{"compound": "a-InGaZnO (In:Ga:Zn = 4:1:1)", "system": "O atom (bonded to 3 In and 1 Zn; 2.82 Å from the defect) at an O vacancy holding one H (charge -1; as H on metal; the missing O was bonded to 3 In and 1 Ga; nearest metals In at 2.2 Å, In at 2.2 Å, Ga at 2.6 Å, In at 2.9 Å and In at 3.0 Å)", "method": "DFT-r2SCAN", "remark": "not checked against measurements; a learned potential made the glass; metals trap two of the electrons, and in HSE06 such forms are almost never as stable as charge +1; includes a lasting rearrangement of the glass; without the cell's charged background, about 0.2 eV higher per unit of positive charge; with the core hole its sign may differ", "O 1s BE shift (initial state only) vs. mean O BE of the defect-free film [eV]": 0.38, "initial-state ΔBE(O 1s) vs. the same atom without the defect [eV]": -0.04}
{"compound": "nitrogen substituting for oxygen in amorphous indium gallium zinc oxide (In:Ga:Zn = 1:1:4)", "system": "per-site values, averaged", "method": "DFT-HSE06", "remark": "a learned potential made the glass; not checked against measurements, and a related check on crystals missed; a single hole may be bound too weakly", "effective Hubbard correlation energy U of the defect [eV]": 0.22}